DFT results

| Crystal | Symmetry | Case | Method | E_vac − E_F [eV] |
|---|---|---|---|---|
| CoPtCu2(110) surface | P4mm | t_film = 5.6 Å | DFT-r2SCAN | 4.94 |
| NiSnSb | Pmn21 | (100) surface, 10.3 Å film | DFT-PBEsol | 4.38 |